Computed values

compound & space group & system & functional & remark & result \\
\hline
tetragonal Zn2RhTi3(110) surface & P4mm, #99 & 6.6 Å slab & BLYP & - & density of electronic states g(E) within roughly 0.2 eV on either side of the Fermi level 1.228 states/eV per atom \\
TiVC2 & P63/mmc & (11-20) surface, 6.0 Å film & HSEsol & - & density of electronic states g(E) within roughly 0.2 eV on either side of the Fermi level 0.402 states/eV per atom \\
Nb5B2P & I4/mcm & - & GGA-PBEsol & - & E_f -0.84 eV atom⁻¹ \\
TiCr2MnO8 & Cm & - & r²SCAN & - & mean interatomic distance between chromium and its 5 nearest neighbouring atoms 1.876 Å; mean interatomic distance between titanium and its 5 nearest neighbouring atoms 1.918 Å \\
RbKBrI & P4/mmm & (110) surface, 6.9 Å film & GGA-PBEsol & - & CBM depth below vacuum 1.68 eV \\
Hf6Sb2As & P-62m & (10-10) surface, 12.9 Å film & r²SCAN & - & mean distance to the closest neighbouring atom 2.786 Å; z_max − z_min of the slab's atomic positions 11.11 Å; shortest nearest-neighbor distance 2.671 Å \\
monoclinic Cd2Cs2SPo2 & C2/m, #12 & - & GGA-PBEsol & - & lowest zone-center optical phonon frequency (negative if imaginary) 30.79 cm-1 \\
triclinic BiTe2Br4 & P-1, #2 & nanosheet, 1-layer & r2SCAN+D3(BJ) & - & E_f -0.59 eV atom⁻¹ \\
cubic SnPo(110) surface & F-43m, #216 & 5.1 Å slab & HSE12 & doubtful: this k-mesh is coarse for a metal & CBM depth below vacuum 3.48 eV \\
orthorhombic CsBF4(001) surface & Pnma, #62 & 11.5 Å slab & r²SCAN & - & E_vac − E_VBM 8.91 eV \\
scheelite-type ScLiF4(001) surface & - & 5.0 Å slab & HSE & - & calculated Eg (direct) 9.224 eV \\
monoclinic Zn2Cu5CdAu8 & Cm, #8 & closely spaced impurity pair & PET-MAD-S 1.6 (machine-learned potential) & - & E_int of the pair (< 0 for attraction) -0.146 eV \\
trigonal Zn4Cd4Se7Te & P3m1, #156 & Se-site Sb (site 7 of 7), doped with 4.76% antimony & r²SCAN & - & cell parameter a 4.187 Å; lattice constant c 28.07 Å; average nearest-neighbor distance at the 4-coordinate dopant site 2.631 Å; volume change per atom 0.644 % \\
Pt4Cu3Al3 & P1 & - & SOGGA11 & - & density of electronic states g(E) within roughly 0.4 eV on either side of the Fermi level 0.407 states/eV per atom \\
monoclinic Rh2Cs2Se3S & Cm, #8 & - & MACE-MPA-0 (machine-learned potential) & - & vt (polycrystal) 2.022 km s⁻¹; θD^el 228.5 K \\
Co3Cr & - & (0001) surface slab, ~8 Å thick, outermost Co replaced by Ir & PBEsol+SOC & - & work function Φ 5.46 eV \\
orthorhombic SnSiGe2 & Pmc21, #26 & - & r²SCAN & - & E_f 0.07 eV atom⁻¹ \\
L1₂-ordered AgPd3(111) surface & - & 9.0 Å slab & r²SCAN & - & density of electronic states g(E) within roughly 0.2 eV on either side of the Fermi level 1.148 states/eV per atom \\
Sc7GaN8 & C2/m & O substituting for N (site 2 of 4), 1 in 24 & HSE & - & calculated largest gap near EF 1.263 eV; calculated E_LUMO − E_HOMO 0.000 eV \\
orthorhombic Ca6As3O2 & Fmmm, #69 & As-site Ge (8-fold site), sublattice concentration 1/9 & LDA & doubtful: it includes the strain energy of another functional's geometry & ΔE_sub 2.25 eV \\
triclinic Ag2Cu2PdNi7 & P1, #1 & - & r²SCAN & - & density of electronic states g(E) within roughly 0.4 eV on either side of the Fermi level 0.997 states/eV per atom; spin polarisation in the vicinity of the Fermi level -67.88 %; largest local spin magnetic moment μ_spin 0.690 Bohr magnetons \\
tetragonal ZnV8 & I4/mmm, #139 & neutral vanadium vacancy defect (next to 12 V and 2 Zn), 27 atoms per supercell & r²SCAN & - & average nearest-neighbor outward relaxation at the defect site -0.026 Å; displacement d_max of the most displaced host atom 0.174 Å \\
orthorhombic Cr5V & Cmmm, #65 & neutral Cr vacancy defect (next to 4 Cr and 4 V), 24 atoms per supercell & mTASK & - & density of electronic states g(E) within roughly 0.4 eV on either side of the Fermi level 0.616 states/eV per atom \\
trigonal CrAg2O2(10-10) surface & P-3m1, #164 & 10.1 Å slab & GGA-PBEsol & - & magnetization M 0.52 μB per atom \\
MnP-type PtSi & - & Pt-site Mo, sublattice concentration 1/16 & HSE & doubtful: it includes the strain energy of another functional's geometry & ΔE_sub 0.83 eV \\
ZrMoS2Te2 & P3m1 & neutral Zr vacancy, 24-atom cell & r2SCAN+rVV10 & - & average nearest-neighbor outward relaxation at the defect site -0.049 Å; displacement d_max of the most displaced host atom 0.211 Å \\
monoclinic Bi2In2Ba2P(010) surface & C2/m, #12 & 4.3 Å slab & HSE & - & work function Φ 3.36 eV \\
orthorhombic ZnZr2N(100) surface & Cmcm, #63 & 6.5 Å slab & r2SCAN+SOC & doubtful: the cells may differ in a second way, such as a distortion that only some of them made, so their differences needn't come from the stated change & work function Φ 3.40 eV \\
Au3Ag3Al2 & P-62m & (10-10) surface, 6.3 Å film & GGA-PBEsol & doubtful & work function Φ 4.66 eV \\
CoPtNi2Al4 & P4mm & - & HSE & - & magnetization M 0.18 μB per atom \\
orthorhombic Pt2MoGe3 & Pmc21, #26 & neutral Ge vacancy defect (next to 2 Ge, 1 Mo and 5 Pt), supercell size: 24 atoms, reference: pure elements & HSE & doubtful: it includes the strain energy of another functional's geometry & E_f 2.72 eV \\
rhombohedral HgCd4STe4(11-20) surface & R3m, #160 & 9.0 Å slab & LDA & doubtful: it includes the strain energy of another functional's geometry & E_surf 0.30 J/m² \\